Q: What does r2SCAN+rVV10 give for orthorhombic Sr₂ScGaO₅?
A: The density is 4.86 g/cm³, the energy above competing phases is -27 meV/atom and the cohesive energy is 5.95 eV/atom.

Q: What does r2SCAN+rVV10 give for LaTaO4 in Pbcm?
A: The density is 7.75 g/cm³, the energy above competing phases is 21 meV/atom and the cohesive energy is 7.54 eV/atom.

In the lab, SrAg5 (P6/mmm) shows a density of 8.16 g/cm³ (hexagonal).
Q: What does DFT (r2SCAN) give for hexagonal SrAg₅ in P6/mmm?
A: The density is 8.02 g/cm³, the energy above competing phases is -25 meV/atom, the cohesive energy is 2.87 eV/atom and the states at Fermi level is 0.38 per eV per atom.

Task: estimate the DFT (r2SCAN) result for orthorhombic DyTiFe₅Co₆ in Imm2.
Answer: density 8.38 g/cm³, energy above competing phases 124 meV/atom and states at Fermi level 0.76 per eV per atom

Task: estimate the DFT (PBEsol) result for tetragonal La₁₀Sn₄O₃ in I4/mmm.
Answer: density 7.09 g/cm³, energy above competing phases 27 meV/atom and states at Fermi level 0.89 per eV per atom

Q: What does r2SCAN+rVV10 give for BiCu3Se4 in I-42m?
A: The density is 6.45 g/cm³, the energy above competing phases is 50 meV/atom, the cohesive energy is 3.43 eV/atom and the states at Fermi level is 0.55 per eV per atom.

Q: What does DFT (r2SCAN) give for rhombohedral Ca₃IrO₆ in R-3?
A: The density is 4.91 g/cm³, the energy above competing phases is -48 meV/atom and the cohesive energy is 5.41 eV/atom.

Task: estimate the DFT (r2SCAN) result for cubic Nb₂MoOs in F-43m.
Answer: density 12.11 g/cm³, energy above competing phases 163 meV/atom, cohesive energy 6.81 eV/atom and states at Fermi level 0.48 per eV per atom

Q: What does rev-vdW-DF2 give for triclinic TaTe₄I in P-1?
A: The density is 7.02 g/cm³ and the energy above competing phases is -9 meV/atom.

In experiments on NiAsS (P213), the density is 5.964 g/cm³ (gersdorffite, 299 K, X-ray diffraction).
Task: estimate the DFT (r2SCAN) result for gersdorffite-P213 (NiAsS).
Answer: density 6.01 g/cm³, energy above competing phases -22 meV/atom, cohesive energy 3.86 eV/atom and states at Fermi level 0.58 per eV per atom

Q: What does r2SCAN+rVV10 give for rhombohedral CaY₃In₄ in R-3m?
A: The density is 6.02 g/cm³, the energy above competing phases is 13 meV/atom, the cohesive energy is 3.83 eV/atom and the states at Fermi level is 0.49 per eV per atom.

In experiments on BiTe (P-3m1), the density is 8.16 g/cm³ (tsumoite, natural mineral, directly measured).
Task: estimate the optB86b-vdW result for trigonal BiTe in P-3m1.
Answer: density 8.05 g/cm³, energy above competing phases 4 meV/atom and states at Fermi level 0.03 per eV per atom

Q: What does r2SCAN+rVV10 give for CsBe4P3 in P4/mmm?
A: The density is 3.22 g/cm³, the energy above competing phases is -36 meV/atom and the cohesive energy is 3.84 eV/atom.

Task: estimate the r2SCAN+U result for rhombohedral CaGaTi(PO₄)₃ in R3c.
Answer: density 3.24 g/cm³ and energy above competing phases 1 meV/atom

Q: What does DFT (r2SCAN) give for cubic PaSc₃Os₄ in Im-3m?
A: The density is 13.41 g/cm³, the energy above competing phases is -15 meV/atom, the cohesive energy is 6.88 eV/atom and the states at Fermi level is 0.42 per eV per atom.

Task: estimate the DFT (r2SCAN) result for BaAuSn in Imm2.
Answer: density 8.54 g/cm³, cohesive energy 3.71 eV/atom and states at Fermi level 0.272 per eV per atom

Task: estimate the r2SCAN+rVV10 result for orthorhombic K₆ZnBi₅ in Pmmn.
Answer: density 4.67 g/cm³, energy above competing phases -7 meV/atom, cohesive energy 2.13 eV/atom and states at Fermi level 0.21 per eV per atom

Task: estimate the DFT (r2SCAN) result for SrWN3 in P1.
Answer: density 7.25 g/cm³, energy above competing phases 52 meV/atom and cohesive energy 5.64 eV/atom

Q: What does DFT (r2SCAN) give for tetragonal Mg₃MnTe₄ in I-42m?
A: The density is 3.98 g/cm³, the energy above competing phases is 11 meV/atom and the cohesive energy is 3.12 eV/atom.

Q: What does r2SCAN+rVV10 give for rhombohedral Sn₄Sb₂P in R-3m?
A: The density is 6.58 g/cm³, the energy above competing phases is 24 meV/atom, the cohesive energy is 3.29 eV/atom and the states at Fermi level is 0.30 per eV per atom.

Q: What does r2SCAN+rVV10 give for Pd2GaTe in Pmmn?
A: The density is 9.09 g/cm³, the energy above competing phases is 109 meV/atom, the cohesive energy is 4.04 eV/atom and the states at Fermi level is 0.40 per eV per atom.

Q: What does r2SCAN+rVV10 give for monoclinic RbLiMoO₄ in Cc?
A: The density is 3.35 g/cm³, the energy above competing phases is -2 meV/atom and the cohesive energy is 5.15 eV/atom.

Q: What does DFT (r2SCAN) give for tetragonal RbCd₄Bi₃ in P4/mmm?
A: The density is 7.24 g/cm³, the energy above competing phases is 4 meV/atom, the cohesive energy is 1.66 eV/atom and the states at Fermi level is 0.09 per eV per atom.

In the lab, Li2CN2 (I4/mmm) shows a density of 1.51 g/cm³ (tetragonal).
Task: estimate the DFT (r2SCAN) result for Li2CN2 in I4/mmm.
Answer: density 1.54 g/cm³, energy above competing phases -366 meV/atom and cohesive energy 4.83 eV/atom